Task: estimate the PBEsol (partly with r2SCAN force constants) + T-matrix and Boltzmann transport result for a substitutional antimony impurity at the gallium site (SbGa) in GaN (defects of charge +2 at 1 × 10²⁰ cm⁻³, no scattering by free electrons or holes) (remark: the same calculation in r2SCAN missed its lab check on dopants that give free carriers; the defect's scattering is probably a little low).
Answer: κ_lat perpendicular to c at 300 K 144 W m-1 K-1 and lattice contribution to the thermal conductivity in the c direction at 300 K 136 W m-1 K-1

Task: estimate the HSE06 (partly with r2SCAN force constants) + T-matrix and Boltzmann transport result for a substitutional sodium impurity at the silicon site (NaSi) in β-Si3N4 [P63/m, #176] (q = -3, without phonon-carrier scattering, orientational average) (remark: the same calculation in r2SCAN missed its lab check on dopants that give free carriers; the defect's scattering is probably a little low; rough, as it's largely extrapolated to long waves; this method makes the pure crystal's conductivity far too high).
Answer: lattice thermal conductivity at 300 K for a defect concentration of 1 × 10²¹ cm⁻³ 22.9 W m-1 K-1

Q: What does r2SCAN + T-matrix and Boltzmann transport give for a substitutional chlorine impurity at the carbon site (ClC) in β-SiC (defects of charge +3 at 1 × 10²⁰ cm⁻³, no scattering by free electrons or holes) (remark: this method missed its lab check on dopants that give free carriers; may not be converged in the phonon mesh)?
A: The κL (300 K, defect mass perturbation only) is 368 W m-1 K-1.

Q: What does PBEsol (partly with r2SCAN force constants) + T-matrix and Boltzmann transport give for a substitutional nickel impurity at the germanium site (NiGe) in zinc-blende Ge0.5Si0.5 (ordered host, 1×10²⁰ defects per cm³ in charge state 0) (remark: the same calculation in r2SCAN missed its lab check; rough, as its electronic state depends on the k-points; the real, disordered material conducts heat much less well; the force constants are rough)?
A: The κL (300 K, defect mass perturbation only) is 103 W m-1 K-1 and the phonon thermal conductivity at 300 K with defect-induced force-constant changes but no mass difference is 25.7 W m-1 K-1.

Task: estimate the HSE06 (partly with r2SCAN force constants) + T-matrix and Boltzmann transport result for interstitial Cu in zinc-blende InP [F-43m] (charge +1, no free-carrier scattering, 1e20 defects/cm³) (remark: the same calculation in r2SCAN missed its lab check on dopants that give free carriers; the defect's scattering is probably a little low; rough, as it relaxed to another structure than r2SCAN's; that move may be an artifact of one k-point).
Answer: lattice thermal conductivity κL at 300 K with the defect modeled as a massless force-constant perturbation 43.0 W m-1 K-1

Task: estimate the r2SCAN + T-matrix and Boltzmann transport result for a substitutional indium impurity at the aluminum site (InAl) in AlN (neutral defects, 1 × 10²⁰ cm⁻³, directionally averaged) (remark: this method missed its lab check).
Answer: κL (300 K, defect mass perturbation only) 144 W m-1 K-1 and phonon thermal conductivity at 300 K with defect-induced force-constant changes but no mass difference 254 W m-1 K-1

Task: estimate the HSE06 (partly with r2SCAN force constants) + T-matrix and Boltzmann transport result for a substitutional antimony impurity at the gallium site (SbGa) in GaAs (net charge +1, 1 unpaired e⁻, 1E20 defects/cc, free-carrier scattering omitted) (remark: the same calculation in r2SCAN missed its lab check on dopants that give free carriers; leaves out scattering by the defect's spin or reorientation; from a small supercell, whose images affect the defect strongly).
Answer: κL (300 K, defect mass perturbation only) 37.7 W m-1 K-1

Task: estimate the HSE06 (partly with r2SCAN force constants) + T-matrix and Boltzmann transport result for a substitutional hydrogen impurity at the oxygen site (HO) in monoclinic HfO2 (threefold O site, charge -1, H relaxed off the site, no free-carrier scattering, 1e20 defects/cm³, axes a < b < c) (remark: the same calculation in r2SCAN missed its lab check on dopants that give free carriers; the defect's scattering is probably a little low; the change in the bonds probably reaches beyond the atoms calculated; the host's anharmonic force constants fit less well than usual; rough, as an atom is too loosely held to be harmonic).
Answer: κL along a at 300 K 10.1 W m-1 K-1, phonon thermal conductivity in the b direction at 300 K 10.4 W m-1 K-1 and lattice thermal conductivity perpendicular to the ab plane at 300 K 8.83 W m-1 K-1

Task: estimate the PBEsol (partly with r2SCAN force constants) + T-matrix and Boltzmann transport result for a substitutional oxygen impurity at the nitrogen site (ON) in cubic BN (defects of charge +1 at 1 × 10²⁰ cm⁻³, no scattering by free electrons or holes) (remark: the same calculation in r2SCAN missed its lab check on dopants that give free carriers; the defect's scattering is probably a little low).
Answer: lattice thermal conductivity κL at 300 K for a boundary mean free path of 20 nm 64.3 W m-1 K-1, lattice thermal conductivity κL at 300 K for a boundary mean free path of 100 nm 188 W m-1 K-1 and lattice thermal conductivity κL at 300 K for a boundary mean free path of 1000 nm 444 W m-1 K-1

Q: What does PBEsol (partly with r2SCAN force constants) + T-matrix and Boltzmann transport give for As on Zn's site in ZnInGaO4 [R3m] (ordered model, charge +1, no free-carrier scattering, 1e20 defects/cm³) (remark: the same calculation in r2SCAN missed its lab check on dopants that give free carriers; the defect's scattering is probably a little low; the real, disordered material conducts heat much less well; rough, as it relaxed to another structure than r2SCAN's; that move may be an artifact of one k-point)?
A: The κ_lat perpendicular to c at 300 K is 15.4 W m-1 K-1 and the lattice contribution to the thermal conductivity in the c direction at 300 K is 11.5 W m-1 K-1.

Q: What does PBEsol (partly with r2SCAN force constants) + T-matrix and Boltzmann transport give for a substitutional silver impurity at the aluminum site (AgAl) in alpha-Al2O3 [R-3c, #167] (q = -2, Ag relaxed off-site, no electron–phonon scattering, defect density 1e20 cm⁻³, isotropic average) (remark: the same calculation in r2SCAN missed its lab check on dopants that give free carriers; the defect's scattering is probably a little low; may not be converged in the phonon mesh)?
A: The phonon thermal conductivity at 300 K with defect-induced force-constant changes but no mass difference is 27.8 W m-1 K-1.

Task: estimate the r2SCAN + T-matrix and Boltzmann transport result for H on O's site in rutile SnO2 [P42/mnm] (charge +1, no free-carrier scattering, 1e20 defects/cm³, averaged over directions) (remark: this method missed its lab check on dopants that give free carriers; the defect's scattering is probably a little low; rough, as a distortion around the defect is nearly unstable).
Answer: lattice thermal conductivity κL at 300 K for a boundary mean free path of 20 nm 10.4 W m-1 K-1, lattice thermal conductivity κL at 300 K for a boundary mean free path of 100 nm 17.5 W m-1 K-1 and lattice thermal conductivity κL at 300 K for a boundary mean free path of 1000 nm 24.6 W m-1 K-1

Task: estimate the PBEsol (partly with r2SCAN force constants) + T-matrix and Boltzmann transport result for Cr on Be's site in wurtzite BeO [P63mc] (charge -1, 5 unpaired electrons, no free-carrier scattering, 1e20 defects/cm³, averaged over directions) (remark: the same calculation in r2SCAN missed its lab check on dopants that give free carriers; the defect's scattering is probably a little low; leaves out scattering by the defect's spin or reorientation).
Answer: lattice thermal conductivity κL at 300 K for a boundary mean free path of 20 nm 41.8 W m-1 K-1, lattice thermal conductivity κL at 300 K for a boundary mean free path of 100 nm 84.4 W m-1 K-1 and lattice thermal conductivity κL at 300 K for a boundary mean free path of 1000 nm 124 W m-1 K-1

Q: What does HSE06 (partly with r2SCAN force constants) + T-matrix and Boltzmann transport give for a substitutional hafnium impurity at the indium site (HfIn) in InAs (defects of charge +1 at 1 × 10²⁰ cm⁻³, no scattering by free electrons or holes) (remark: the same calculation in r2SCAN missed its lab check on dopants that give free carriers; the defect's scattering is probably a little low)?
A: The lattice thermal conductivity κL at 300 K for a boundary mean free path of 20 nm is 2.96 W m-1 K-1, the lattice thermal conductivity κL at 300 K for a boundary mean free path of 100 nm is 6.11 W m-1 K-1 and the lattice thermal conductivity κL at 300 K for a boundary mean free path of 1000 nm is 11.5 W m-1 K-1.

Q: What does PBEsol (partly with r2SCAN force constants) + T-matrix and Boltzmann transport give for a substitutional germanium impurity at the phosphorus site (GeP) in zinc-blende AlP [F-43m, #216] (defects of charge -1 at 1 × 10²⁰ cm⁻³, no scattering by free electrons or holes) (remark: the same calculation in r2SCAN missed its lab check on dopants that give free carriers; the defect's scattering is probably a little low)?
A: The phonon thermal conductivity at 300 K with defect-induced force-constant changes but no mass difference is 70.5 W m-1 K-1.

Task: estimate the HSE06 (partly with r2SCAN force constants) + T-matrix and Boltzmann transport result for a substitutional platinum impurity at the magnesium site (PtMg) in MgO (defect conc. 1E20/cm³, zero charge, 2 unpaired e⁻) (remark: the same calculation in r2SCAN missed its lab check; leaves out scattering by the defect's spin or reorientation).
Answer: κL (300 K, defect mass perturbation only) 42.1 W m-1 K-1 and phonon thermal conductivity at 300 K with defect-induced force-constant changes but no mass difference 48.0 W m-1 K-1

Task: estimate the r2SCAN + T-matrix and Boltzmann transport result for substitutional indium (InSi) in Si (defect charge -1, carrier-phonon scattering not included) (remark: this method missed its lab check on dopants that give free carriers).
Answer: phononic thermal conductivity at 300 K with 1 × 10¹⁷ defects per cubic centimeter 164 W m-1 K-1, lattice thermal conductivity at 300 K for a defect concentration of 1 × 10¹⁸ cm⁻³ 157 W m-1 K-1, lattice thermal conductivity (LTC) with 1 × 10^19 defects/cm^3 at T = 300 K 131 W m-1 K-1, lattice thermal conductivity κL (300 K, 1e20 defects/cm³) 72.7 W m-1 K-1 and lattice thermal conductivity at 300 K for a defect concentration of 1 × 10²¹ cm⁻³ 24.8 W m-1 K-1

Task: estimate the HSE06 (partly with r2SCAN force constants) + T-matrix and Boltzmann transport result for Mn on C's site in C [Fd-3m] (charge -1, no free-carrier scattering) (remark: the same calculation in r2SCAN missed its lab check on dopants that give free carriers; rough, as it's largely extrapolated to long waves; from a small supercell, whose images affect the defect strongly).
Answer: lattice thermal conductivity at 300 K for a defect concentration of 1 × 10²¹ cm⁻³ 216 W m-1 K-1

Task: estimate the r2SCAN + T-matrix and Boltzmann transport result for a substitutional lanthanum impurity at the boron site (LaB) in cubic BP (neutral, La relaxed off-center) (remark: this method missed its lab check; rough, as it's largely extrapolated to long waves; rough, as an atom is too loosely held to be harmonic).
Answer: lattice thermal conductivity at 300 K for a defect concentration of 1 × 10²¹ cm⁻³ 17.3 W m-1 K-1

Task: estimate the HSE06 (partly with r2SCAN force constants) + T-matrix and Boltzmann transport result for a substitutional phosphorus impurity at the gallium site (PGa) in GaSb (electrically neutral, 1x10^20 defects/cc) (remark: the same calculation in r2SCAN missed its lab check; rough, as its electronic state depends on the k-points; the force constants are rough).
Answer: lattice thermal conductivity κL at 300 K for a boundary mean free path of 20 nm 3.46 W m-1 K-1, lattice thermal conductivity κL at 300 K for a boundary mean free path of 100 nm 6.12 W m-1 K-1 and lattice thermal conductivity κL at 300 K for a boundary mean free path of 1000 nm 9.01 W m-1 K-1

Q: What does HSE06 (partly with r2SCAN force constants) + T-matrix and Boltzmann transport give for a substitutional aluminum impurity at the indium site (AlIn) in InN (electrically neutral, 1x10^20 defects/cc) (remark: the same calculation in r2SCAN missed its lab check)?
A: The κ_lat perpendicular to c at 300 K is 71.3 W m-1 K-1 and the lattice contribution to the thermal conductivity in the c direction at 300 K is 74.7 W m-1 K-1.

Task: estimate the HSE06 (partly with r2SCAN force constants) + T-matrix and Boltzmann transport result for P on Zn's site in wurtzite ZnO [P63mc] (charge +3, no free-carrier scattering, 1e20 defects/cm³) (remark: the same calculation in r2SCAN missed its lab check on dopants that give free carriers; the defect's scattering is probably a little low).
Answer: κ_lat perpendicular to c at 300 K 23.9 W m-1 K-1 and lattice contribution to the thermal conductivity in the c direction at 300 K 23.8 W m-1 K-1

Q: What does HSE06 (partly with r2SCAN force constants) + T-matrix and Boltzmann transport give for a substitutional zirconium impurity at the boron site (ZrB) in cubic BAs [F-43m, #216] (Zr relaxes away from the ideal site, net defect charge +1, phonon scattering by carriers not included) (remark: the same calculation in r2SCAN missed its lab check on dopants that give free carriers; rough, as it's largely extrapolated to long waves; from a small supercell, whose images affect the defect strongly)?
A: The lattice thermal conductivity at 300 K for a defect concentration of 1 × 10²¹ cm⁻³ is 36.2 W m-1 K-1.

Q: What does r2SCAN + T-matrix and Boltzmann transport give for a substitutional antimony impurity at the aluminum site (SbAl) in AlAs (defect charge +2, carrier-phonon scattering not included) (remark: this method missed its lab check on dopants that give free carriers; the defect's scattering is probably a little low)?
A: The phononic thermal conductivity at 300 K with 1 × 10¹⁷ defects per cubic centimeter is 100 W m-1 K-1, the lattice thermal conductivity at 300 K for a defect concentration of 1 × 10¹⁸ cm⁻³ is 96.7 W m-1 K-1, the lattice thermal conductivity (LTC) with 1 × 10^19 defects/cm^3 at T = 300 K is 75.7 W m-1 K-1, the lattice thermal conductivity κL (300 K, 1e20 defects/cm³) is 35.2 W m-1 K-1 and the lattice thermal conductivity at 300 K for a defect concentration of 1 × 10²¹ cm⁻³ is 12.6 W m-1 K-1.

Q: What does PBEsol (partly with r2SCAN force constants) + T-matrix and Boltzmann transport give for F on O's site in bixbyite In2O3 [Ia-3] (charge +1, no free-carrier scattering, 1e20 defects/cm³) (remark: the same calculation in r2SCAN missed its lab check on dopants that give free carriers; the defect's scattering is probably a little low; the change in the bonds probably reaches beyond the atoms calculated)?
A: The lattice thermal conductivity κL at 300 K for a boundary mean free path of 20 nm is 3.53 W m-1 K-1, the lattice thermal conductivity κL at 300 K for a boundary mean free path of 100 nm is 5.92 W m-1 K-1 and the lattice thermal conductivity κL at 300 K for a boundary mean free path of 1000 nm is 9.97 W m-1 K-1.

Q: What does PBEsol (partly with r2SCAN force constants) + T-matrix and Boltzmann transport give for a substitutional sulfur impurity at the phosphorus site (SP) in GaP (defects of charge +1 at 1 × 10²⁰ cm⁻³, no scattering by free electrons or holes) (remark: the same calculation in r2SCAN missed its lab check on dopants that give free carriers)?
A: The κL (300 K, defect mass perturbation only) is 96.9 W m-1 K-1.